MnPdNi4 [F-43m, cubic], neutral Ni-on-Pd antisite defect (Ni_{Pd}), 24-atom host supercell by PBEsol+DMFT => largest lasting moment of a d shell in the paramagnet 3.842 μB, largest instantaneous moment of a d shell 3.952 μB
Mg4SnSiO8 [P3m1] by evGW@r2SCAN => theoretical widest gap near the Fermi level 6.405 eV, theoretical gap between filled and empty levels 6.405 eV
Mg4Ag5Bi(110) slab [P4/mmm, tetragonal], 9.5 Å slab by DFT-PBEsol => work function 4.00 eV
Y5SnS4 [I4/m], Se substituting for S, 1 in 12 by optB88-vdW (remark: doubtful: it includes the strain energy of another functional's geometry) => substitution energy 0.70 eV
Fe2Pd3Au [P4/mmm] by PBEsol+DMFT => largest lasting moment of a d shell in the paramagnet 2.853 μB, largest instantaneous moment of a d shell 2.981 μB
Cd7ZnS8 [Amm2, orthorhombic] by DFT (r2SCAN) => lattice constant a 4.102 Å, lattice constant b 8.230 Å, lattice constant c 23.30 Å
Sc3Zn7Ga2 [C2/m, monoclinic], Ge on the Ga site (Ge_{Ga}), 1/6 substitution by hybrid DFT (HSE06) => density of states within about 0.4 eV of the Fermi level 0.469 states/eV per atom
Nb2MoS6, ultrathin sheet by SCAN => work function 6.25 eV
Ba8ZnGa2 [C2/m, monoclinic] by DFT-PBEsol => elastic Debye temperature 133.6 K
Hf5Ge3 [P63/mcm, hexagonal], Ti on the Hf site (Ti_{Hf}) (8-fold site), dopant: Ti, 5% by DFT-PBEsol => density of states within about 0.4 eV of the Fermi level 0.506 states/eV per atom
ZrTi2AgN [P4/mmm, tetragonal] by DFT-PBEsol => elastic constant C33 346.8 GPa, elastic constant C44 68.94 GPa, Poisson's ratio (Hill average) 0.281
CdI2-type nickel dioxide by HLE16 => median energy of the optical transitions 2.252 eV